First-principles data

Crystal	Symmetry	Case	Functional	Remark	Result	experiment
orthorhombic ordered Mg0.2Cd0.4Hg0.4S (1 0 0) surface	Imm2	film 8.2 angstroms in thickness	PBEsol+D3	-	EA 4.38 eV	-
trigonal Ga3 N1 P1 Sb1	P3m1	-	PBEsol	-	elastic tensor component C33 154.8 GPa; elastic tensor component C44 30.13 GPa; VRH Poisson's ratio 0.314; aggregate compressional wave velocity V_P 4.721 km/s; S-wave velocity of the polycrystalline material 2.456 km/s; θ_D^el 303.8 K	-
tetragonal B1 Co1 La1 N1 (1 0 0) surface	P4/nmm	film 16.6 angstroms in thickness	r2SCAN	-	specific surface energy 1.91 J/m²	-
Mo4Co4GeSi3	C2	Al substituting for Si (site 1 of 2), 1 in 9	PBEsol	-	DOS near E_F (about ±0.4 eV) 0.727 states/eV per atom	-
trigonal Cu1 Ni1 Sb2 (10-10) surface	P-3m1	film 7.0 angstroms in thickness	r2SCAN	-	nearest-neighbor distance averaged over all atoms 2.503 Å; film thickness measured between the outermost atomic centers 5.646 Å; minimum interatomic distance 2.449 Å	-
Sc5ZrSb6	C2/m	-	HSE06	-	DOS near E_F (about ±0.4 eV) 0.239 states/eV per atom	-
orthorhombic Cu6 Pd5 Pt1 (0 1 0) surface	Cmmm	film 6.3 angstroms in thickness	PET-OMat-S (machine-learned potential)	-	specific surface energy 1.48 J/m²	-
Rh3Bi2Se2	C2/m	P substituting for Se, 25% P	r2SCAN+SOC	-	DOS near E_F (about ±0.4 eV) 0.501 states/eV per atom	-
monoclinic Hf2 Nb1 Si8 Ti1	Pm	Ta_Hf (site 1 of 2), on 1 of 4 sublattice sites	PBEsol	-	DOS near E_F (about ±0.4 eV) 0.386 states/eV per atom	-
orthorhombic ordered Cd0.375Zn0.625Te	Pmm2	I_Te (site 5 of 6), on 1 of 16 sublattice sites	PBEsol	-	computed maximum gap around the Fermi energy 0.881 eV; computed energy of the lowest unoccupied state relative to the highest occupied state 0.000 eV	-
In3S4	I41/amd	Ni substituting for In (6-fold site), 1 in 12	r2SCAN	doubtful	cell spin magnetic moment 1.399 μ_B; maximum local spin moment 1.176 μ_B	-
Rh4Ni	I4/m	-	PBEsol	-	ΔE_f 0.02 eV atom⁻¹	-
tetragonal B2 Ta3	P4/mbm	-	r2SCAN+D3(BJ)	-	DOS near E_F (about ±0.4 eV) 0.256 states/eV per atom	-
rutile ruthenium dioxide (1 1 0) surface	-	film 9.5 angstroms in thickness	r2SCAN	-	DOS near E_F (about ±0.2 eV) 0.680 states/eV per atom	-
monoclinic Ga1 I4 In2 Na1	P2/m	neutral V_Na, 32-atom supercell, referenced to the pure elements	HSE06	doubtful: it includes the strain energy of another functional's geometry	defect formation enthalpy ΔH_f 2.43 eV	-
rhombohedral Co1 Fe2 Mn2 (10-11) surface	R-3m	film 4.2 angstroms in thickness	PBEsol	doubtful	DOS near E_F (about ±0.2 eV) 1.384 states/eV per atom; near-E_F spin polarization -20.31 %; maximum local spin moment 2.371 μ_B	-
orthorhombic lanthanum gallate	Pnma	-	PBE0	-	computed maximum gap around the Fermi energy 6.194 eV; computed energy of the lowest unoccupied state relative to the highest occupied state 6.194 eV	band gap 4.4 eV (orthorhombic perovskite)
tetragonal Hg1 Te6 Zn5	P-4m2	-	HSE06	-	computed maximum gap around the Fermi energy 1.653 eV; computed energy of the lowest unoccupied state relative to the highest occupied state 1.653 eV	-
tetragonal O6 V2 W1	P42/mnm	Ag_W, on 1 of 4 sublattice sites	HSE06	-	energy of substitution 7.01 eV	-
In3AlAs2Sb2	P3m1	(11-20) surface, 10.9 Å film	PBEsol	-	EA 3.99 eV	-
FeCo5Al4	-	(110) film, about 8 Å thick	vdW-DF2	-	total magnetic moment per atom 0.48 μB/atom	-
InBiS	C2/m	sheet, 5 layers	rVV10	-	directional harmonic mean hole mass ⟨1/m_h*⟩⁻¹ 0.151 m_0	-
monoclinic Pt1 S1 Se1	C2/m	sheet, layer count 3	HSE12	-	computed smallest valence-to-conduction band gap at the same k-point 1.807 eV	-
tetragonal Ta5 Te4	I4/m	-	HSE06	-	computed bandgap 0.00 eV	-